r²SCAN gives Sr<sub>2</sub>RhIr<sub>3</sub>Si<sub>4</sub> in P-4m2 a ⟨q<sub>Bader</sub>⟩(Sr) of 1.38 e, a ⟨q<sub>Bader</sub>⟩(Rh) of -0.83 e, a ⟨q<sub>Bader</sub>⟩(Ir) of -1.80 e and a ⟨q<sub>Bader</sub>⟩(Si) of 0.87 e.
r²SCAN gives Ba<sub>2</sub>AgZn<sub>5</sub> in Cmcm a ⟨q<sub>Bader</sub>⟩(Ba) of 1.19 e, a ⟨q<sub>Bader</sub>⟩(Ag) of -0.80 e and a ⟨q<sub>Bader</sub>⟩(Zn) of -0.31 e.
r²SCAN gives YZr<sub>5</sub> in P-62m a ⟨q<sub>Bader</sub>⟩(Y) of 1.11 e and a ⟨q<sub>Bader</sub>⟩(Zr) of -0.21 e.
r2SCAN+rVV10 gives RaMnSbF in P4/nmm a ⟨q<sub>Bader</sub>⟩(Ra) of 1.58 e, a ⟨q<sub>Bader</sub>⟩(Mn) of 0.68 e, a ⟨q<sub>Bader</sub>⟩(Sb) of -1.37 e and a ⟨q<sub>Bader</sub>⟩(F) of -0.88 e.
r²SCAN predicts that Mg<sub>8</sub>PdSn<sub>2</sub> in Immm has a ⟨q<sub>Bader</sub>⟩(Mg) of 1.40 e, a ⟨q<sub>Bader</sub>⟩(Pd) of -4.95 e and a ⟨q<sub>Bader</sub>⟩(Sn) of -3.12 e.
r²SCAN gives LaScRuO<sub>6</sub> in P312 a ⟨q<sub>Bader</sub>⟩(La) of 2.28 e, a ⟨q<sub>Bader</sub>⟩(Sc) of 2.09 e, a ⟨q<sub>Bader</sub>⟩(Ru) of 2.27 e and a ⟨q<sub>Bader</sub>⟩(O) of -1.11 e.
r²SCAN predicts that NbVCP in P63mc has a ⟨q<sub>Bader</sub>⟩(Nb) of 1.54 e, a ⟨q<sub>Bader</sub>⟩(V) of 1.40 e, a ⟨q<sub>Bader</sub>⟩(C) of -1.78 e and a ⟨q<sub>Bader</sub>⟩(P) of -1.16 e.
r²SCAN predicts that Fr<sub>2</sub>LiAsO<sub>4</sub> in Cmc2<sub>1</sub> has a ⟨q<sub>Bader</sub>⟩(Fr) of 0.88 e, a ⟨q<sub>Bader</sub>⟩(Li) of 0.90 e, a ⟨q<sub>Bader</sub>⟩(As) of 2.75 e and a ⟨q<sub>Bader</sub>⟩(O) of -1.35 e.
r²SCAN gives Co19Ge12 in P1 a ⟨q<sub>Bader</sub>⟩(Co) of -0.03 e and a ⟨q<sub>Bader</sub>⟩(Ge) of 0.05 e.
r²SCAN gives Na2Li3CuO4 in C2/m a ⟨q<sub>Bader</sub>⟩(Na) of 0.85 e, a ⟨q<sub>Bader</sub>⟩(Li) of 0.88 e, a ⟨q<sub>Bader</sub>⟩(Cu) of 1.12 e and a ⟨q<sub>Bader</sub>⟩(O) of -1.37 e.
r²SCAN predicts that CeHf3N4 in R-3m has a ⟨q<sub>Bader</sub>⟩(Ce) of 1.31 e, a ⟨q<sub>Bader</sub>⟩(Hf) of 2.14 e and a ⟨q<sub>Bader</sub>⟩(N) of -1.93 e.
r²SCAN predicts that CmSi<sub>2</sub> in I4<sub>1</sub>/amd has a mean net Bader charge per curium atom of 1.32 e and a ⟨q<sub>Bader</sub>⟩(Si) of -0.66 e.
r2SCAN+U+rVV10 predicts that NaCuMnCl<sub>5</sub> in C2/c has a ⟨q<sub>Bader</sub>⟩(Na) of 0.89 e, a ⟨q<sub>Bader</sub>⟩(Cu) of 0.96 e, a ⟨q<sub>Bader</sub>⟩(Mn) of 1.45 e and a ⟨q<sub>Bader</sub>⟩(Cl) of -0.66 e.
r2SCAN+rVV10 gives Tl3Cd2UTe6 in C2/m a ⟨q<sub>Bader</sub>⟩(Tl) of 0.46 e, a ⟨q<sub>Bader</sub>⟩(Cd) of 0.70 e, a ⟨q<sub>Bader</sub>⟩(U) of 1.75 e and a ⟨q<sub>Bader</sub>⟩(Te) of -0.76 e.
r2SCAN+U predicts that RbGdFeO<sub>3</sub> in P2<sub>1</sub>/m has a ⟨q<sub>Bader</sub>⟩(Rb) of 0.85 e, a ⟨q<sub>Bader</sub>⟩(Gd) of 2.05 e, a ⟨q<sub>Bader</sub>⟩(Fe) of 1.26 e and a ⟨q<sub>Bader</sub>⟩(O) of -1.39 e.
r2SCAN+rVV10 predicts that Tl<sub>2</sub>PuSnTe<sub>4</sub> in P2/m has a ⟨q<sub>Bader</sub>⟩(Tl) of 0.46 e, a ⟨q<sub>Bader</sub>⟩(Pu) of 1.57 e, a ⟨q<sub>Bader</sub>⟩(Sn) of 0.76 e and a ⟨q<sub>Bader</sub>⟩(Te) of -0.81 e.
r2SCAN+rVV10 gives YSbI<sub>6</sub> in C2 a ⟨q<sub>Bader</sub>⟩(Y) of 1.97 e, a ⟨q<sub>Bader</sub>⟩(Sb) of 1.06 e and a ⟨q<sub>Bader</sub>⟩(I) of -0.50 e.
r²SCAN gives YPt<sub>6</sub>Ge in P4/mmm a ⟨q<sub>Bader</sub>⟩(Y) of 1.81 e, a ⟨q<sub>Bader</sub>⟩(Pt) of -0.43 e and a ⟨q<sub>Bader</sub>⟩(Ge) of 0.80 e.
r2SCAN+rVV10 gives CdBrCl in P3m1 a ⟨q<sub>Bader</sub>⟩(Cd) of 1.15 e, a ⟨q<sub>Bader</sub>⟩(Br) of -0.53 e and a ⟨q<sub>Bader</sub>⟩(Cl) of -0.62 e.
r²SCAN gives LaMg<sub>5</sub>Sn<sub>2</sub> in Immm a ⟨q<sub>Bader</sub>⟩(La) of 1.34 e and a ⟨q<sub>Bader</sub>⟩(Sn) of -3.08 e.
r2SCAN+rVV10 predicts that C10H8N8Pt in C2/c has a ⟨q<sub>Bader</sub>⟩(Pt) of 0.84 e, a ⟨q<sub>Bader</sub>⟩(C) of 0.20 e, a ⟨q<sub>Bader</sub>⟩(N) of -0.47 e and a ⟨q<sub>Bader</sub>⟩(H) of 0.12 e.
r²SCAN gives LuCuSn in P6<sub>3</sub>/mmc a ⟨q<sub>Bader</sub>⟩(Lu) of 1.59 e, a ⟨q<sub>Bader</sub>⟩(Cu) of -0.56 e and a ⟨q<sub>Bader</sub>⟩(Sn) of -1.03 e.
r2SCAN+rVV10 predicts that Rb<sub>2</sub>Na<sub>2</sub>HgAs<sub>2</sub> in R-3m has a ⟨q<sub>Bader</sub>⟩(Rb) of 0.71 e, a ⟨q<sub>Bader</sub>⟩(Na) of 0.81 e, a ⟨q<sub>Bader</sub>⟩(Hg) of -0.38 e and a ⟨q<sub>Bader</sub>⟩(As) of -1.34 e.
r2SCAN+U predicts that Sr<sub>3</sub>Fe<sub>2</sub>TeO<sub>9</sub> in P-3c1 has a ⟨q<sub>Bader</sub>⟩(Sr) of 1.64 e, a ⟨q<sub>Bader</sub>⟩(Fe) of 1.91 e, a ⟨q<sub>Bader</sub>⟩(Te) of 3.42 e and a ⟨q<sub>Bader</sub>⟩(O) of -1.35 e.
r2SCAN+rVV10 gives Y<sub>4</sub>NCl<sub>6</sub> in Pbam a ⟨q<sub>Bader</sub>⟩(Y) of 1.76 e, a ⟨q<sub>Bader</sub>⟩(N) of -2.21 e and a ⟨q<sub>Bader</sub>⟩(Cl) of -0.80 e.
r2SCAN+rVV10 gives wurtzite CuI a ⟨q<sub>Bader</sub>⟩(Cu) of 0.37 e and a ⟨q<sub>Bader</sub>⟩(I) of -0.37 e.
r²SCAN gives LaRuZn4 in Cmmm a ⟨q<sub>Bader</sub>⟩(La) of 1.33 e, a ⟨q<sub>Bader</sub>⟩(Ru) of -0.94 e and a ⟨q<sub>Bader</sub>⟩(Zn) of -0.10 e.
r2SCAN+rVV10 predicts that C<sub>12</sub>H<sub>14</sub>Cu<sub>3</sub>I<sub>3</sub>N<sub>4</sub>S in P-1 has a ⟨q<sub>Bader</sub>⟩(Cu) of 0.47 e, a ⟨q<sub>Bader</sub>⟩(C) of 0.34 e, a ⟨q<sub>Bader</sub>⟩(N) of -1.29 e, a ⟨q<sub>Bader</sub>⟩(H) of 0.07 e, a ⟨q<sub>Bader</sub>⟩(S) of 0.01 e and a ⟨q<sub>Bader</sub>⟩(I) of -0.45 e.
r2SCAN+rVV10 predicts that NaPb2InCl6 in R3 has a ⟨q<sub>Bader</sub>⟩(Na) of 0.89 e, a ⟨q<sub>Bader</sub>⟩(Pb) of 1.33 e, a ⟨q<sub>Bader</sub>⟩(In) of 0.79 e and a ⟨q<sub>Bader</sub>⟩(Cl) of -0.72 e.
r2SCAN+U predicts that RbK2VF6 in P21/c has a ⟨q<sub>Bader</sub>⟩(Rb) of 0.91 e, a ⟨q<sub>Bader</sub>⟩(K) of 0.90 e, a ⟨q<sub>Bader</sub>⟩(V) of 2.12 e and a ⟨q<sub>Bader</sub>⟩(F) of -0.80 e.
r²SCAN gives LaCoAl<sub>4</sub> in Pmma a ⟨q<sub>Bader</sub>⟩(La) of 1.23 e, a ⟨q<sub>Bader</sub>⟩(Co) of -4.18 e and a ⟨q<sub>Bader</sub>⟩(Al) of 0.74 e.
r²SCAN predicts that PdPtF<sub>6</sub> in P2<sub>1</sub>/c has a ⟨q<sub>Bader</sub>⟩(Pd) of 1.41 e, a ⟨q<sub>Bader</sub>⟩(Pt) of 2.05 e and a ⟨q<sub>Bader</sub>⟩(F) of -0.58 e.